With r2SCAN, we obtain for an In atom (bonded to 6 O; 2.66 Å from the defect) (the lower in shift of 2 such) at an O vacancy holding two H (charge +2; as one H on metal and a hydroxyl; the missing O was bonded to 4 In; nearest metals In at 2.0 Å, In at 2.3 Å, In at 2.4 Å, In at 3.0 Å and In at 3.7 Å) in amorphous In2O3 (remark: not checked against measurements; a learned potential made the glass; without the cell's charged background, about 0.2 eV higher per unit of positive charge; with the core hole its sign may differ) an initial-state In 1s core-level binding energy shift relative to the In average in the defect-free film of -0.04 eV and a defect-induced initial-state shift in the In 1s binding energy of the same atom of 0.33 eV.

With r2SCAN, we obtain for an In atom (bonded to 5 O; 3.83 Å from the defect) at an O vacancy holding two H (charge 0; as two H on metals; the missing O was bonded to 1 Ga and 2 Zn; nearest metals Zn at 1.7 Å, Ga at 2.2 Å, Zn at 2.6 Å, Zn at 3.3 Å and Ga at 3.7 Å) in low-density a-InGaZnO4 (ρ = 5.53 g/cm³) (remark: not checked against measurements; a learned potential made the glass; includes a lasting rearrangement of the glass; with the core hole its sign may differ) an initial-state In 1s core-level binding energy shift relative to the In average in the defect-free film of -0.11 eV and a defect-induced initial-state shift in the In 1s binding energy of the same atom of 0.03 eV.

Calculations on an In atom (bonded to 6 O; 2.63 Å from the defect) at interstitial H (charge -1; as a hydroxyl; nearest metals In at 2.4 Å, In at 2.6 Å, Zn at 2.6 Å, In at 2.6 Å and In at 3.3 Å) in In-Ga-Zn oxide (amorphous, 2:1:1 metal atomic ratio) with r2SCAN (remark: not checked against measurements; a learned potential made the glass; it may ionize in a larger cell; metals trap two of the electrons, and in HSE06 such forms are almost never as stable as charge +1; without the cell's charged background, about 0.2 eV higher per unit of positive charge; with the core hole its sign may differ) yield an initial-state In 1s core-level binding energy shift relative to the In average in the defect-free film of 0.20 eV and a defect-induced initial-state shift in the In 1s binding energy of the same atom of 0.25 eV.

With r2SCAN, we obtain for an In atom (bonded to 5 O and 1 H; to 6 O without the defect; 2.04 Å from the defect) at an O vacancy holding two H (charge +2; as one H on metal and a hydroxyl; the missing O was bonded to 2 In, 1 Ga and 1 Zn; nearest metals In at 2.0 Å, In at 2.2 Å, Ga at 2.2 Å, Zn at 2.9 Å and Ga at 3.4 Å) in In-Ga-Zn oxide (amorphous, 3:1:2 metal atomic ratio) (remark: not checked against measurements; a learned potential made the glass; without the cell's charged background, about 0.2 eV higher per unit of positive charge; with the core hole its sign may differ) an initial-state In 1s core-level binding energy shift relative to the In average in the defect-free film of -0.04 eV and a defect-induced initial-state shift in the In 1s binding energy of the same atom of 0.21 eV.